Calculated properties

bilayer of GaSe-type Ga2SeTe (Te-Ga-Ga-Se from the bottom) on SnSe2 sliding from AbC AccA to AbC BaaB stacking, sites lettered from the bottom, anions in capitals, strained to a common lattice | optB86b-vdW (remark: not checked against measurements) | in-plane lattice constant: 3.883 Å
diffusion of the pair of substitutional Al and a vacancy on Ti sites along the Σ3 (111)[1-10] symmetric tilt grain boundary in rock-salt TiN | RPBE (remark: not checked against measurements) | segregation energy relative to the same defect in bulk TiN (negative = favourable): 0.04 eV
a-In-Zn-O (cation ratio In:Zn = 2:1), In atom (neighbours O at 2.01, 2.15, 2.35, 2.36 and 2.50 Å; H at 1.76 Å; nearest metal Zn at 3.07 Å; 1.76 Å from the defect) at an O vacancy holding one H (charge -1; as H on metal; the missing O was bonded to 3 In and 1 Zn; nearest metals In at 1.9 Å, In at 2.1 Å, In at 2.6 Å, Zn at 2.7 Å and In at 2.9 Å) | r2SCAN (remark: not checked against measurements; a learned potential made the glass; it may ionize in a larger cell; metals trap two of the electrons, and in HSE06 such forms are almost never as stable as charge +1; without the cell's charged background, about 0.2 eV higher per unit of positive charge; with the core hole its sign may differ) | initial-state In 1s core-level shift (CLS) from the mean In binding energy in the defect-free film: -0.04 eV | initial-state contribution to the In 1s binding energy shift, referenced to the same atom with no defect present: -0.41 eV
Ti(N(CH3)2)2Cl2 adsorbed on Si-terminated C49-TiSi2(021) (axes a < c < b) | rev-vdW-DF2 (remark: this method missed its lab check on binding energies; some starts fell apart, so it may be short-lived) | adsorption free energy in the harmonic approximation at 200 °C and 10 Pa: 0.02 eV | adsorption free energy in the harmonic approximation at 300 °C and 10 Pa: 0.36 eV | adsorption free energy in the harmonic approximation at 400 °C and 10 Pa: 0.70 eV